First-principles data

Within rSCAN, SrTiO3 (space group Imma) (remark: doubtful) is found to have a directionally averaged hole effective mass (harmonic mean) of 1.272 m₀.

Within DFT (PBEsol), ordered AsSbSe0.5S0.5Te2 (space group Imm2, orthorhombic) is found to have a calculated density of 6.427 g/cc, a mean nearest-neighbor separation of 2.882 Å, a unit cell dimension a of 4.144 Å, a lattice constant b of 6.000 Å, a c lattice constant of 21.09 Å and a mean As-site bond distance (CN = 6) of 2.951 Å.

TiSSe (space group P-3m1, trigonal) (on the lattice of HfSSe) was studied in r2SCAN+D3(BJ), where its K0 equals 16 GPa.

BaYCu2O5 (space group P4/mmm) was studied in DFT (r2SCAN), where its unit cell dimension a equals 3.862 Å, its c lattice constant equals 7.448 Å, its calculated density equals 6.478 g/cc, its mean nearest-neighbor separation equals 2.096 Å, its smallest first-neighbour distance of copper equals 1.957 Å and its longest Cu–X distance (X = first-shell neighbor) equals 2.000 Å.

Within DFT (r2SCAN), LiPdGaCl6 (space group P-31c) is found to have a cell volume per atom of 20 Å³/atom.

YScO3 (space group R3c, rhombohedral) was studied in DFT (PBEsol), where its cell volume per atom equals 13 Å³/atom.

Within AM05, Mn3Ge (space group Pm-3m, cubic) (remark: doubtful: it includes the strain energy of another functional's geometry) is found to have a heat of formation of 0.0 eV per atom.

Within DFT (PBE), HfZr2N3 (space group P-3m1) is found to have a unit cell dimension a of 3.233 Å, a c lattice constant of 15.89 Å, a calculated density of 9.304 g/cc, a mean nearest-neighbor separation of 2.273 Å, a smallest first-neighbour distance of hafnium of 2.249 Å and a longest Hf–X distance (X = first-shell neighbor) of 2.258 Å.

YLuAl2O6 (space group P-3m1, trigonal) was studied in DFT (PBE), where its heat of formation equals -3.3 eV per atom.

RuNiGe4 (space group R-3m, rhombohedral) (+1% biaxial strain in the (11-20) plane) was studied in DFT (PBEsol), where its (11-20) out-of-plane strain equals -1.407 %.

A two-dimensional structure of GeBiSbTe4 (-1.5% uniaxial strain along a shortest lattice vector) was studied in DFT-LDA (remark: doubtful), where its conduction band minimum below the vacuum level equals 4.1 eV.

W5Mo2C7 (space group Cm, monoclinic) was studied in DFT (r2SCAN), where its heat of formation equals -0.2 eV per atom.

Within r2SCAN+rVV10, InGa3Se3S (space group P3m1) (+1.5% uniaxial strain along [0001], other dimensions held) is found to have an electron effective mass m* of 0.16 m₀.

Within DFT (PBE), TiO2 (space group Fd-3m, cubic) (+2.25% biaxial strain in the (001) plane, other dimensions held) is found to have a one-third of the trace of the high-frequency dielectric tensor of 3.213, an orientationally averaged refractive index in the long-wavelength limit of 1.792 and a birefringence Δn (ne − no) of -0.022. Experimentally, unstrained TiO2 (phase not stated) has a refractive index of 2.7 (at 632 nm, 298 K) and a size of the birefringence of 0.287 (single crystal). Experimentally, unstrained TiO2 (rutile, P42/mnm) has an electronic permittivity of 7.33 (low temperature).

MoSiC2 (space group P3m1, trigonal) (P3m1 order with 12% unlike pairs) was studied in revPBE (remark: doubtful: it includes the strain energy of another functional's geometry), where its heat of formation equals 0.1 eV per atom.

Within DFT (PBE), cubic Y2O3 (space group Ia-3, cubic) (remark: doubtful) is found to have a directionally averaged hole effective mass (harmonic mean) of 4.631 m₀.